Calculated properties

We ran HSE06 on r2SCAN geometries on the P63mc phase of ZnO incorporating 2.6×10²¹ Al atoms per cm³ in place of 6.25% of its Zn atoms (non-SOC calculation, ordered array of neutral impurities, host at its undoped r2SCAN lattice constants) (remark: this method missed its lab check) and found that its absorption-edge blueshift of the pristine host in the rigid-band approximation (RBA) at equivalent electron doping is 1.999 eV, its optical effective mass of the undoped host in the rigid-band approximation at the same electron concentration is 0.550 mₑ and its unscreened plasma frequency ħω_p (rigid-band model of the undoped host, same electron density) is 2.57 eV.
When InP (F-43m) with Cd on 3.12% of the In sites (6.1×10²⁰ cm⁻³) (periodic array of neutral dopants, at the undoped r2SCAN+rVV10 lattice, no spin-orbit coupling) is calculated with LAK on r2SCAN geometries (remark: the same calculation in HSE06 missed its lab check), the shift of the absorption edge to higher energy is 0.280 eV, the hole Drude effective mass is 0.560 mₑ and the unscreened plasma frequency is 1.23 eV.
We ran TASK on r2SCAN geometries on R3m-structured InGaZnO<sub>4</sub> with 7.7×10²⁰ Ta atoms per cubic centimeter in place of 6.25% of its In atoms (Ga/Zn layer-ordered crystal, periodic neutral dopants, pristine r2SCAN cell, no SOC) (remark: the same calculation in HSE06 missed its lab check) and found that its absorption-edge blueshift of the pristine host in the rigid-band approximation (RBA) at equivalent electron doping is 1.362 eV, its optical effective mass of the undoped host in the rigid-band approximation at the same electron concentration is 0.507 mₑ and its unscreened plasma frequency ħω_p (rigid-band model of the undoped host, same electron density) is 2.04 eV.
We ran HSE06 on r2SCAN geometries on c-Ge (Fd-3m) at a substitutional Ga doping level of 8.1×10²⁰ cm⁻³ (atomic fraction 1.85%) (periodically repeated neutral dopants, lattice constants fixed at the undoped r2SCAN values, no SOC, L-point conduction band edge) (remark: this method missed its lab check) and found that its ΔE<sub>BM</sub> (pristine host, rigid-band model, equal hole density) is 0.669 eV, its rigid-band m*<sub>opt</sub> of the dopant-free host at matched hole concentration is 0.296 mₑ and its unscreened plasma energy of the undoped host in the rigid-band approximation at the same hole concentration is 1.94 eV.
We ran HSE06 on r2SCAN geometries on SnO<sub>2</sub>:W (P42/mnm, 4.17% of the Sn sublattice, [W] = 1.1×10²¹ cm⁻³) (non-SOC calculation, ordered array of neutral impurities, host at its undoped r2SCAN lattice constants) (remark: this method missed its lab check; dopant states pin the Fermi level, so the carrier count is an estimate) and found that its absorption-edge blueshift of the pristine host in the rigid-band approximation (RBA) at equivalent electron doping is 1.238 eV, its optical effective mass of the undoped host in the rigid-band approximation at the same electron concentration is 0.354 mₑ and its unscreened plasma frequency ħω_p (rigid-band model of the undoped host, same electron density) is 1.76 eV.
When heavily doped InAs (F-43m) with 3.12% substitution of As by C ([C] = 5.6×10²⁰ cm⁻³) (periodic dopant array, charge state q = 0, cell fixed to the undoped r2SCAN+rVV10 lattice, no SOC) is calculated with TASK on r2SCAN geometries (remark: the same calculation in HSE06 missed its lab check), the ΔE<sub>BM</sub> (pristine host, rigid-band model, equal hole density) is 0.365 eV, the rigid-band m*<sub>opt</sub> of the dopant-free host at matched hole concentration is 0.460 mₑ and the unscreened plasma energy of the undoped host in the rigid-band approximation at the same hole concentration is 1.29 eV.
We ran HSE06 on r2SCAN geometries on Ta-doped In<sub>2</sub>O<sub>3</sub> (Ia-3, 6.25% of In sites substituted, 1.9×10²¹ cm⁻³) (ordered neutral dopants, site CN = 6 (O neighbors), undoped-host lattice (r2SCAN), site sym. 2, w/o SOC) (remark: this method missed its lab check; another form is close in energy, and other methods may prefer it) and found that its absorption-edge blueshift of the pristine host in the rigid-band approximation (RBA) at equivalent electron doping is 2.383 eV, its optical effective mass of the undoped host in the rigid-band approximation at the same electron concentration is 0.688 mₑ and its unscreened plasma frequency ħω_p (rigid-band model of the undoped host, same electron density) is 2.77 eV.
When Sb-doped SnO<sub>2</sub> (P42/mnm, 2.08% of Sn sites substituted, 5.7×10²⁰ cm⁻³) (non-SOC calculation, ordered array of neutral impurities, host at its undoped r2SCAN lattice constants) is calculated with TASK on r2SCAN geometries (remark: the same calculation in HSE06 missed its lab check), the absorption-edge blueshift of the pristine host in the rigid-band approximation (RBA) at equivalent electron doping is 0.956 eV, the optical effective mass of the undoped host in the rigid-band approximation at the same electron concentration is 0.358 mₑ and the unscreened plasma frequency ħω_p (rigid-band model of the undoped host, same electron density) is 1.49 eV.
We ran LAK on r2SCAN geometries on R3m-structured InGaZnO<sub>4</sub> with 4.9×10²⁰ Hf atoms per cubic centimeter in place of 4% of its Ga atoms (Ga/Zn layer-ordered crystal, periodic neutral dopants, pristine r2SCAN cell, no SOC) (remark: the same calculation in HSE06 missed its lab check) and found that its absorption-edge blueshift of the pristine host in the rigid-band approximation (RBA) at equivalent electron doping is 0.766 eV, its optical effective mass of the undoped host in the rigid-band approximation at the same electron concentration is 0.359 mₑ and its unscreened plasma frequency ħω_p (rigid-band model of the undoped host, same electron density) is 1.37 eV.
When heavily doped InAs (F-43m) with 3.7% substitution of As by Se ([Se] = 6.6×10²⁰ cm⁻³) (periodic dopant array, charge state q = 0, cell fixed to the undoped r2SCAN+rVV10 lattice, no SOC) is calculated with r2SCAN meta-GGA (remark: the same calculation in HSE06 missed its lab check; the sampled k-points may miss some valleys), the increase in the optical gap ΔE<sub>g</sub>,opt (undoped host, equal electron density in jellium) is 1.438 eV, the conductivity effective mass of the undoped host with an equal electron concentration in jellium is 0.238 mₑ and the bare plasma energy of the jellium-doped host at the same electron density is 1.95 eV.
When heavily doped GaAs (F-43m) with 3.7% substitution of As by Se ([Se] = 8.1×10²⁰ cm⁻³) (non-SOC calculation, ordered array of neutral impurities, host at its undoped r2SCAN lattice constants) is calculated with TASK on r2SCAN geometries (remark: the same calculation in HSE06 missed its lab check; the sampled k-points may miss some valleys), the increase in the optical gap ΔE<sub>g</sub>,opt (undoped host, equal electron density in jellium) is 0.741 eV, the conductivity effective mass of the undoped host with an equal electron concentration in jellium is 0.213 mₑ and the bare plasma energy of the jellium-doped host at the same electron density is 2.29 eV.
We ran TASK on r2SCAN geometries on heavily doped InP (F-43m) with 1.56% substitution of In by Cd ([Cd] = 3.1×10²⁰ cm⁻³) (periodic dopant array, charge state q = 0, cell fixed to the undoped r2SCAN+rVV10 lattice, no SOC) (remark: the same calculation in HSE06 missed its lab check) and found that its shift of the absorption edge to higher energy is 0.180 eV, its hole Drude effective mass is 0.508 mₑ and its unscreened plasma frequency is 0.913 eV.
When c-Ge (Fd-3m) at a substitutional Bi doping level of 2.0×10²⁰ cm⁻³ (atomic fraction 0.463%) (periodically repeated neutral dopants, lattice constants fixed at the undoped r2SCAN values, no SOC, L-point conduction band edge) is calculated with TASK on r2SCAN geometries (remark: the same calculation in HSE06 missed its lab check), the absorption-edge blueshift of the pristine host in the rigid-band approximation (RBA) at equivalent electron doping is 0.299 eV, the optical effective mass of the undoped host in the rigid-band approximation at the same electron concentration is 0.140 mₑ and the unscreened plasma frequency ħω_p (rigid-band model of the undoped host, same electron density) is 1.41 eV.
We ran LAK on r2SCAN geometries on Ge (Fd-3m) with In on 0.463% of the Ge sites (2.0×10²⁰ cm⁻³) (periodic array of neutral dopants, at the undoped r2SCAN lattice, no spin-orbit coupling, conduction band edge taken at L) (remark: the same calculation in HSE06 missed its lab check) and found that its shift of the absorption edge to higher energy is 0.244 eV, its hole Drude effective mass is 0.274 mₑ and its unscreened plasma frequency is 1.01 eV.
We ran LAK on r2SCAN geometries on heavily doped GaAs (F-43m) with 1.56% substitution of As by Ge ([Ge] = 3.4×10²⁰ cm⁻³) (non-SOC calculation, ordered array of neutral impurities, host at its undoped r2SCAN lattice constants) (remark: the same calculation in HSE06 missed its lab check) and found that its ΔE<sub>BM</sub> (pristine host, rigid-band model, equal hole density) is 0.281 eV, its rigid-band m*<sub>opt</sub> of the dopant-free host at matched hole concentration is 0.410 mₑ and its unscreened plasma energy of the undoped host in the rigid-band approximation at the same hole concentration is 1.07 eV.
When R3m InGaZnO<sub>4</sub> with 11.1% of the Zn atoms replaced by Zr (1.4×10²¹ cm⁻³) (Ga/Zn layer-ordered crystal, periodic neutral dopants, pristine r2SCAN cell, no SOC) is calculated with LAK on r2SCAN geometries (remark: the same calculation in HSE06 missed its lab check), the absorption-edge blueshift of the pristine host in the rigid-band approximation (RBA) at equivalent electron doping is 1.854 eV, the optical effective mass of the undoped host in the rigid-band approximation at the same electron concentration is 0.627 mₑ and the unscreened plasma frequency ħω_p (rigid-band model of the undoped host, same electron density) is 2.45 eV.
We ran r2SCAN meta-GGA on c-Ge (Fd-3m) at a substitutional B doping level of 2.0×10²⁰ cm⁻³ (atomic fraction 0.463%) (periodically repeated neutral dopants, lattice constants fixed at the undoped r2SCAN values, no SOC, L-point conduction band edge) (remark: the same calculation in HSE06 missed its lab check) and found that its shift of the absorption edge to higher energy in the dopant-free host with the same number of holes in jellium is 0.348 eV, its optical mass of the pristine host at the same hole density with compensating jellium is 0.260 mₑ and its unscreened plasma energy E<sub>p</sub> of the host crystal with the same hole density compensated by jellium instead of dopant ions is 1.04 eV.
We ran LAK on r2SCAN geometries on the P63mc phase of ZnO incorporating 2.6×10²¹ La atoms per cm³ in place of 6.25% of its Zn atoms (non-SOC calculation, ordered array of neutral impurities, host at its undoped r2SCAN lattice constants) (remark: the same calculation in HSE06 missed its lab check) and found that its absorption-edge blueshift of the pristine host in the rigid-band approximation (RBA) at equivalent electron doping is 1.965 eV, its optical effective mass of the undoped host in the rigid-band approximation at the same electron concentration is 0.579 mₑ and its unscreened plasma frequency ħω_p (rigid-band model of the undoped host, same electron density) is 2.51 eV.
When the P63mc phase of GaN incorporating 2.7×10²¹ Be atoms per cm³ in place of 6.25% of its Ga atoms (non-SOC calculation, ordered array of neutral impurities, host at its undoped r2SCAN lattice constants) is calculated with TASK on r2SCAN geometries (remark: the same calculation in HSE06 missed its lab check; the Fermi level is uncertain), the shift of the absorption edge to higher energy is 0.487 eV.
When β-Ga<sub>2</sub>O<sub>3</sub>:Sn (C2/m, [Sn] = 9.5×10²⁰ cm⁻³, on 2.5% of Ga sites) (ordered neutral dopants, site CN = 6 (O neighbors), undoped-host lattice (r2SCAN), w/o SOC) is calculated with TASK on r2SCAN geometries (remark: the same calculation in HSE06 missed its lab check), the absorption-edge blueshift of the pristine host in the rigid-band approximation (RBA) at equivalent electron doping is 0.982 eV, the optical effective mass of the undoped host in the rigid-band approximation at the same electron concentration is 0.438 mₑ and the unscreened plasma frequency ħω_p (rigid-band model of the undoped host, same electron density) is 1.73 eV.
We ran r2SCAN meta-GGA on heavily doped InAs (F-43m) with 3.7% substitution of In by Ge ([Ge] = 6.6×10²⁰ cm⁻³) (periodic dopant array, charge state q = 0, cell fixed to the undoped r2SCAN+rVV10 lattice, no SOC) (remark: the same calculation in HSE06 missed its lab check) and found that its absorption-edge blueshift of the pristine host in the rigid-band approximation (RBA) at equivalent electron doping is 1.449 eV, its optical effective mass of the undoped host in the rigid-band approximation at the same electron concentration is 0.239 mₑ and its unscreened plasma frequency ħω_p (rigid-band model of the undoped host, same electron density) is 1.95 eV.
We ran r2SCAN meta-GGA on c-Ge (Fd-3m) at a substitutional Bi doping level of 6.8×10²⁰ cm⁻³ (atomic fraction 1.56%) (periodically repeated neutral dopants, lattice constants fixed at the undoped r2SCAN values, no SOC, L-point conduction band edge) (remark: the same calculation in HSE06 missed its lab check) and found that its absorption-edge blueshift of the pristine host in the rigid-band approximation (RBA) at equivalent electron doping is 0.504 eV, its optical effective mass of the undoped host in the rigid-band approximation at the same electron concentration is 0.167 mₑ and its unscreened plasma frequency ħω_p (rigid-band model of the undoped host, same electron density) is 2.37 eV.
When the P63mc phase of ZnO incorporating 1.2×10²¹ I atoms per cm³ in place of 2.78% of its O atoms (non-SOC calculation, ordered array of neutral impurities, host at its undoped r2SCAN lattice constants) is calculated with LAK on r2SCAN geometries (remark: the same calculation in HSE06 missed its lab check), the absorption-edge blueshift of the pristine host in the rigid-band approximation (RBA) at equivalent electron doping is 1.319 eV, the optical effective mass of the undoped host in the rigid-band approximation at the same electron concentration is 0.469 mₑ and the unscreened plasma frequency ħω_p (rigid-band model of the undoped host, same electron density) is 1.86 eV.
We ran HSE06 on r2SCAN geometries on β-Ga<sub>2</sub>O<sub>3</sub> (space group C2/m) doped with 3.2×10²¹ cm⁻³ Ge (8.33% substitution on the Ga sublattice) (charge-neutral periodic doping, site bonded to 4 oxygen atoms, cell fixed to the undoped r2SCAN lattice, dopant site symmetry m, no spin-orbit interaction) (remark: this method missed its lab check; another form is close in energy, and other methods may prefer it) and found that its absorption-edge blueshift of the pristine host in the rigid-band approximation (RBA) at equivalent electron doping is 1.958 eV, its optical effective mass of the undoped host in the rigid-band approximation at the same electron concentration is 0.564 mₑ and its unscreened plasma frequency ħω_p (rigid-band model of the undoped host, same electron density) is 2.78 eV.
We ran LAK on r2SCAN geometries on GaN (P63mc) with Cd on 2.08% of the Ga sites (9.2×10²⁰ cm⁻³) (periodic array of neutral dopants, at the undoped r2SCAN lattice, no spin-orbit coupling) (remark: the same calculation in HSE06 missed its lab check) and found that its ΔE<sub>BM</sub> (pristine host, rigid-band model, equal hole density) is 0.227 eV, its rigid-band m*<sub>opt</sub> of the dopant-free host at matched hole concentration is 1.47 mₑ and its unscreened plasma energy of the undoped host in the rigid-band approximation at the same hole concentration is 0.927 eV.
We ran TASK on r2SCAN geometries on heavily doped InAs (F-43m) with 3.12% substitution of In by Zn ([Zn] = 5.6×10²⁰ cm⁻³) (periodic dopant array, charge state q = 0, cell fixed to the undoped r2SCAN+rVV10 lattice, no SOC) (remark: the same calculation in HSE06 missed its lab check) and found that its ΔE<sub>BM</sub> (pristine host, rigid-band model, equal hole density) is 0.365 eV, its rigid-band m*<sub>opt</sub> of the dopant-free host at matched hole concentration is 0.460 mₑ and its unscreened plasma energy of the undoped host in the rigid-band approximation at the same hole concentration is 1.29 eV.
We ran TASK on r2SCAN geometries on bulk InP (F-43m) in which Mg substitutes for 6.25% of the In (N_Mg = 1.2×10²¹ cm⁻³) (periodic dopant array, charge state q = 0, cell fixed to the undoped r2SCAN+rVV10 lattice, no SOC) (remark: the same calculation in HSE06 missed its lab check) and found that its ΔE<sub>BM</sub> (pristine host, rigid-band model, equal hole density) is 0.502 eV, its rigid-band m*<sub>opt</sub> of the dopant-free host at matched hole concentration is 0.520 mₑ and its unscreened plasma energy of the undoped host in the rigid-band approximation at the same hole concentration is 1.80 eV.
We ran r2SCAN meta-GGA on Ge (Fd-3m) with P on 1.85% of the Ge sites (8.1×10²⁰ cm⁻³) (periodic array of neutral dopants, at the undoped r2SCAN lattice, no spin-orbit coupling, conduction band edge taken at L) (remark: the same calculation in HSE06 missed its lab check; the sampled k-points may miss some valleys) and found that its increase in the optical gap ΔE<sub>g</sub>,opt (undoped host, equal electron density in jellium) is 0.513 eV, its conductivity effective mass of the undoped host with an equal electron concentration in jellium is 0.176 mₑ and its bare plasma energy of the jellium-doped host at the same electron density is 2.52 eV.
When R3m InGaZnO<sub>4</sub> with 11.1% of the In atoms replaced by Nb (1.4×10²¹ cm⁻³) (host crystal with unmixed Ga and Zn layers at its undoped r2SCAN lattice constants, regularly spaced neutral dopants on sites with mirror symmetry only, without spin-orbit effects) is calculated with TASK on r2SCAN geometries (remark: the same calculation in HSE06 missed its lab check; another form is close in energy, and other methods may prefer it; dopant states pin the Fermi level, so the carrier count is an estimate), the absorption-edge blueshift of the pristine host in the rigid-band approximation (RBA) at equivalent electron doping is 0.964 eV, the optical effective mass of the undoped host in the rigid-band approximation at the same electron concentration is 0.409 mₑ and the unscreened plasma frequency ħω_p (rigid-band model of the undoped host, same electron density) is 1.67 eV.
When c-Ge (Fd-3m) at a substitutional Te doping level of 8.1×10²⁰ cm⁻³ (atomic fraction 1.85%) (periodically repeated neutral dopants, lattice constants fixed at the undoped r2SCAN values, no SOC, L-point conduction band edge) is calculated with TASK on r2SCAN geometries (remark: the same calculation in HSE06 missed its lab check; the sampled k-points may miss some valleys), the increase in the optical gap ΔE<sub>g</sub>,opt (undoped host, equal electron density in jellium) is 0.697 eV, the conductivity effective mass of the undoped host with an equal electron concentration in jellium is 0.202 mₑ and the bare plasma energy of the jellium-doped host at the same electron density is 3.33 eV.
We ran TASK on r2SCAN geometries on β-Ga2O3 (C2/m) with Si on 4.17% of the Ga sites (1.6×10²¹ cm⁻³) (periodic array of neutral dopants, site beside 4 O, at the undoped r2SCAN lattice, site symmetry m, no spin-orbit coupling) (remark: the same calculation in HSE06 missed its lab check) and found that its absorption-edge blueshift of the pristine host in the rigid-band approximation (RBA) at equivalent electron doping is 1.293 eV, its optical effective mass of the undoped host in the rigid-band approximation at the same electron concentration is 0.492 mₑ and its unscreened plasma frequency ħω_p (rigid-band model of the undoped host, same electron density) is 2.11 eV.
When β-Ga2O3 (C2/m) with Si on 2.5% of the Ga sites (9.5×10²⁰ cm⁻³) (periodic array of neutral dopants, site beside 4 O, at the undoped r2SCAN lattice, no spin-orbit coupling) is calculated with HSE06 on r2SCAN geometries (remark: this method missed its lab check), the absorption-edge blueshift of the pristine host in the rigid-band approximation (RBA) at equivalent electron doping is 1.058 eV, the optical effective mass of the undoped host in the rigid-band approximation at the same electron concentration is 0.413 mₑ and the unscreened plasma frequency ħω_p (rigid-band model of the undoped host, same electron density) is 1.78 eV.